Calculations on a surface Ti atom (bonded to 8 Si, and to N of the adsorbate; 0.2 Å above the adsorbate-free surface's top heavy atom; one of 2 alike) beside intact adsorbed ZrCp(NMe2)3 on bare (001) surface of C54-TiSi2 (coverage = 0.64/nm2) with r2SCAN on r2SCAN+rVV10 geometries (remark: the thin slab distorts; the surface is metastable, as it has a lower form; at best metastable, as a reacted form is lower) yield a ground-state QTAIM charge of Ti of 1.36 e, a final-state Bader charge of Ti, including the core-hole charge of 0.96 e and a difference between the highest and lowest initial-state Ti 2p3/2 shifts of like atoms of 0.06 eV.

Calculations on a surface Ti atom (bonded to 5 N, and to F of the adsorbate; 0.1 Å below the adsorbate-free surface's top heavy atom) beside intact adsorbed CH3F on bare TiN(100) (coverage 0.86 per nm²) with r2SCAN on r2SCAN+rVV10 geometries yield a ground-state QTAIM charge of Ti of 1.85 e and a final-state Bader charge of Ti, including the core-hole charge of 1.48 e.

With r2SCAN on r2SCAN+rVV10 geometries, we obtain for a surface Ti atom (bonded to 5 O, and to N of the adsorbate; 1.2 Å below the adsorbate-free surface's top heavy atom; one of 2 alike) beside reacted Hf(NMe2)4 (split into C6H18HfN3 (on O and Ti) and C2H6N (on Ti)) on bare (110)-oriented surface of rutile-structured TiO2 (coverage = 0.87/nm2) (remark: other products may be lower) a ground-state QTAIM charge of Ti of 2.30 e and a difference between the highest and lowest initial-state Ti 2p3/2 shifts of like atoms of 0.06 eV.